DFT results

formula	space group	functional	result
Nb2Co5GaB2	P4/mbm	r2SCAN	net magnetization 0.44 T; P(E_F) 50 %
BaSb2B2O7	R32	r2SCAN	energy above the convex hull 8 meV per atom; E_coh 5.56 eV atom⁻¹; ρ 5.16 g/cm^3; formation energy with SOC -2.268 eV atom⁻¹
Zr6NiZn2	P-62m	r2SCAN	volume per atom 19.8 Å³ per atom
RbAg2BrCl2	P21/m	r2SCAN+rVV10 shifted to the HSE06 gap	n_b(589 nm) 1.90; refractive index at 33° from [001] at a wavelength of 589 nm 1.91; 589 nm refractive index along an indicatrix axis inclined at 15° to a 1.95